Simulation summary

β-silver orthovanadate, conduction electrons by HSE06 + spin-orbit coupling -> Seebeck coefficient at 900 K (doping 1e+18 per cm³) -587 μV/K, Seebeck coefficient at 900 K (doping 1e+19 per cm³) -389 μV/K, Seebeck coefficient at 900 K (doping 1e+20 per cm³) -200 μV/K, Seebeck coefficient at 900 K (doping 1e+21 per cm³) -61 μV/K